With r2SCAN, we obtain for PdAuSi [F-43m] a L* value of 90, a CIELAB red-green coordinate a* of 2, a b* of 26 and a CIELAB chroma C* of 26.
With r2SCAN, we obtain for CaCu$_{2}$Si$_{2}$ [P4/nmm] a L* value of 77, a CIELAB red-green coordinate a* of 0.00, a b* of 13 and a CIELAB chroma C* of 13.
With r2SCAN, we obtain for ScTiCo [P4/nmm] a L* value of 73, a CIELAB red-green coordinate a* of 9, a b* of -8 and a CIELAB chroma C* of 12.
With r2SCAN, we obtain for La$_{5}$RuAg$_{2}$ [Pbam] a L* value of 80, a CIELAB red-green coordinate a* of -1, a b* of 8 and a CIELAB chroma C* of 8.
With r2SCAN, we obtain for Ru$_{3}$Pt$_{5}$ [P4/mmm] a L* value of 89, a CIELAB red-green coordinate a* of 0.00, a b* of 1 and a CIELAB chroma C* of 1.
With r2SCAN, we obtain for Sr$_{2}$NiRh$_{3}$Sb$_{4}$ [P$\bar{4}$m2] a L* value of 73, a CIELAB red-green coordinate a* of 0.00, a b* of 10 and a CIELAB chroma C* of 10.
Calculations on Mg2CuZn3 [P63/mmc] with r2SCAN yield a L* value of 89, a CIELAB red-green coordinate a* of 0.00, a b* of 0.00 and a CIELAB chroma C* of 0.00.
With r2SCAN, we obtain for NbNi$_{2}$Pd [Pmmn] a L* value of 81, a CIELAB red-green coordinate a* of 0.00, a b* of -1 and a CIELAB chroma C* of 1.
Calculations on Sr$_{2}$Ni$_{2}$Au [Immm] with r2SCAN yield a L* value of 76, a CIELAB red-green coordinate a* of 1, a b* of 0.00 and a CIELAB chroma C* of 1.
Calculations on Pd$_{6}$PtCu$_{5}$ [P2/m] with r2SCAN yield a L* value of 84, a CIELAB red-green coordinate a* of 1, a b* of 6 and a CIELAB chroma C* of 6.
With r2SCAN, we obtain for Ag3Au2In2 [C2/m] a L* value of 91, a CIELAB red-green coordinate a* of 0.00, a b* of 2 and a CIELAB chroma C* of 2.
With r2SCAN, we obtain for Ta$_{2}$Nb [I4/mmm] a L* value of 71, a CIELAB red-green coordinate a* of 6, a b* of -4 and a CIELAB chroma C* of 7.
Calculations on ZrAuAl [P$\bar{6}$2m] with r2SCAN yield a L* value of 77, a CIELAB red-green coordinate a* of 2, a b* of -4 and a CIELAB chroma C* of 5.
Calculations on SrMnIrSi$_{2}$ [I$\bar{4}$m2] with r2SCAN yield a L* value of 74, a CIELAB red-green coordinate a* of -3, a b* of 5 and a CIELAB chroma C* of 6.
Calculations on RhPd$_{2}$Sn$_{4}$ [C2/m] with r2SCAN yield a L* value of 79, a CIELAB red-green coordinate a* of 4, a b* of 1 and a CIELAB chroma C* of 4.
Calculations on Sr5Ir2Zn5 [C2/m] with r2SCAN yield a L* value of 75, a CIELAB red-green coordinate a* of 1, a b* of 2 and a CIELAB chroma C* of 2.
With r2SCAN, we obtain for Sr$_{2}$Pt$_{3}$ [Cmce] a L* value of 73, a CIELAB red-green coordinate a* of -2, a b* of 0.00 and a CIELAB chroma C* of 2.
With r2SCAN, we obtain for Ca2RhIr3Sn4 [P-4m2] a L* value of 80, a CIELAB red-green coordinate a* of 1, a b* of 7 and a CIELAB chroma C* of 8.
With r2SCAN, we obtain for K [Cmcm] a L* value of 97, a CIELAB red-green coordinate a* of 0.00, a b* of 3 and a CIELAB chroma C* of 3.
With r2SCAN, we obtain for NdMgNi$_{4}$H$_{7}$ [F$\bar{4}$3m] a L* value of 66, a CIELAB red-green coordinate a* of 12, a b* of 2 and a CIELAB chroma C* of 12.
With r2SCAN, we obtain for V$_{5}$W$_{4}$Fe [P4/mmm] a L* value of 80, a CIELAB red-green coordinate a* of 1, a b* of 3 and a CIELAB chroma C* of 3.
With r²SCAN+rVV10, we obtain for Ba$_{4}$Bi$_{3}$ [I$\bar{4}$3d] a L* value of 66, a CIELAB red-green coordinate a* of 3, a b* of 4 and a CIELAB chroma C* of 5.
With r2SCAN, we obtain for Hf$_{5}$Si$_{3}$ [P6$_{3}$/mcm] a L* value of 77, a CIELAB red-green coordinate a* of 0.00, a b* of 2 and a CIELAB chroma C* of 2.
With r2SCAN, we obtain for V$_{2}$GeN [P6$_{3}$/mmc] a L* value of 76, a CIELAB red-green coordinate a* of 4, a b* of 4 and a CIELAB chroma C* of 6.